Calculated properties

Crystal, Symmetry, System, Method, Remark, Result
Ta at the [1-10] Σ11 (332) symmetric tilt grain boundary in bcc Mo, -, "Mo-site substitution, d = 2.5 Å from the GB plane, GB area per solute 0.93 nm²", DFT-r2SCAN, this method missed its lab check, segregation energy from a substitutional site in bulk Mo (negative if bound) 0.10 eV
wet chemical oxidation of the Si-Ge bond in SiGe (cluster model SiH3-GeH3) by HO2⁻ in water, -, "with 3 extra water molecules treated explicitly, 1 mol L⁻¹ etchant, oxidation via a multistep mechanism", B3LYP-D4/C-PCM, this method missed its lab check; ωB97M-V's barriers for Ge and SiGe are far above those from measured etch rates, Gibbs energy rise at 25 °C (between the two points that set ωB97M-V's barrier) 56.6 kJ/mol
bare (001) surface of the monoclinic polymorph of WO3, -, "ordered monolayer of the carboxylic acid C19H38O2 (R-COOH → RCOO* + H*, R = octadecyl, H* on a surface anion)", rev-vdW-DF2, "this kind of calculation missed its lab check; at one density or more, protons moved, so the layer isn't quite the equation's product", packing density with the lowest energy per molecule (out of 1.84 and 3.69) 3.69 molecules/nm²
rutile titanium dioxide, #136, "point defect Ga(Ti), net charge +1, S = 1 spin state, roughly Cs-symmetric", DFT-HSE06, -, net spin on all the Ga atoms -0.01 electrons; net spin on all the O atoms 2.12 electrons; net spin on all the Ti atoms -0.10 electrons
an interstitial O2 molecule in amorphous In-Ga oxide (In:Ga = 2:1), -, "at a site beside a void where it rests at charge 0 as a triplet O2 molecule, with O bonded to In at 2.62 Å, and O bonded to no metal", DFT-HSE06, "a learned potential made the glass; not checked against measurements, and a related check on crystals missed; one site in one model", effective correlation energy U 0.33 eV
MgO, Fm-3m, "Hf on Mg's site, charge +2, no free-carrier scattering, 1e20 defects/cm³", PBEsol (partly with r²SCAN force constants) + T-matrix and Boltzmann transport, the same calculation in r2SCAN missed its lab check on dopants that give free carriers; the defect's scattering is probably a little low, lattice thermal conductivity at 300 K (with only the defect's force-constant change) 45.9 W/(m K)
Hf atom adsorbed on the surface of a freestanding 1T-SnS2 monolayer, -, -, r²SCAN+rVV10, -, most stable charge with Fermi level in mid gap 1 e
cleavage of the Si–O bond by aqueous HF2⁻ in the SiF3-OSi(OSiH3)3 cluster model of SiO2, -, "explicit solvation by 3 further H2O, 1 mol dm⁻³ etchant, by an associative mechanism", B3LYP-D4/C-PCM, "this method missed its lab check; rough, as its top isn't a saddle", Gibbs energy rise at 25 °C (between the two points that set ωB97M-V's barrier) 23.3 kJ/mol
bare (110) face of tungsten, -, "MoO2Cl2 adsorbed on a full inhibitor layer of acetylacetone (enol) (bound by Hacac → C5H7O2* + ½ H2; 2.7 per nm²), simulation cell cross-section 1.48 nm²", optB88-vdW//r²SCAN+rVV10, not checked against measurements; it binds more strongly between the inhibitors, molecular adsorption energy (negative if bound) -0.68 eV
"bare CoSi2(111), ending in a Si-Co-Si trilayer", -, "N atom (in C6H18N3Si; bonded to 2 C and Si, and to Si of the surface; one of 2 alike) of reacted SiH(NMe2)3 (split into C6H18N3Si (on Co and Si) and H (on Co)), coverage 0.91 per nm²", PBEsol ΔSCF on r²SCAN+rVV10 geometries, "its lab check passed, but had no case like this; other products may be lower", "core-level N 1s binding energy (from the Fermi level, calibrated to one measured line) 399.75 eV"
dissociation of NI2 into NI and I in the gas phase, -, -, PBE0-D3(BJ)//ωB97X-D3(BJ), not checked against measurements, bond dissociation energy at 0 K 1.31 eV
amorphous Ga2O3, -, "O atom (neighbours Ga at 1.85 Å (which has 3 O), Ga at 1.87 Å (5 O), Ga at 1.99 Å (6 O); 2.9 Å from the defect) at an O vacancy holding one H (charge 0; as H on metal; the missing O was bonded to 3 Ga; nearest metals Ga at 1.6 Å, Ga at 1.8 Å, Ga at 2.0 Å, Ga at 3.2 Å and Ga at 3.4 Å)", DFT-r2SCAN, a learned potential made the glass; this form is never the stable one in HSE06, net s spin on the atom (in its PAW sphere) 0.006 electrons; net p spin on the atom (in its PAW sphere) 0.062 electrons
dissociation of HNO3 into H⁺ and NO3⁻ in aqueous solution, -, "ligand, in any protonation state: nitrate", r²SCAN-D4/SMD//B3LYP-D4 with 12 explicit outer waters, the method's mean absolute error on like measurements is 2.0 log units; a structure keeps a stray imaginary mode; a species often fell apart among outer waters, pKa at 25 °C -3.3
"hexagonal WSe2 (2H, P63/mmc) with 6.25% As occupancy of the Se site (2.0×10²¹ As atoms/cm³)", -, "ordered uncharged dopants in a bulk layered crystal, r2SCAN+rVV10-optimized lattice of the undoped material, spin-orbit effects ignored", LAK on r²SCAN+rVV10 geometries, the same calculation in HSE06 missed its lab check; the sampled k-points may miss some valleys, optical effective mass of the holes 0.929 m_e; unscreened plasma energy 1.73 eV
amorphous InGaZnO4 with a low mass density of 5.53 g cm⁻³, -, "Ga atom (bonded to 4 O at 1.80 to 1.90 Å), quenched structure 4, no defects", LAK on r²SCAN geometries, such values missed their lab check; a learned potential made the glass, quadrupole coupling C_Q of ⁷¹Ga -15.4 MHz
amorphous Si3N4 with surface densities of 4.3 NH2 and 4.3 NH per nm², -, "reaction [CH2O3S]H* + RuO4 → [CH2O3S]ORuO2(OH)* at a full inhibitor layer of methanesulfonic acid (bound by MeSO3H + NH2* → CH3SO3* + NH3; 3.4 per nm²), less one molecule per cell,, simulation cell cross-section 1.16 nm²", r²SCAN+rVV10, not checked against measurements; an unconfirmed saddle; its edge-sharing tetrahedra may be unusually reactive; one patch of a glass that a learned potential made; the slab has a lower form, transition-state energy (relative to the separated reactants) 0.66 eV; activation barrier (from the adsorbed state) 1.37 eV